First-principles data

Cu3SrGe4O12 (space group Im-3) by MGGAC => magnetization M 0.15 Bohr magnetons per atom
YCr2AlO6 (space group R3) by HSEsol => magnetization M 0.60 Bohr magnetons per atom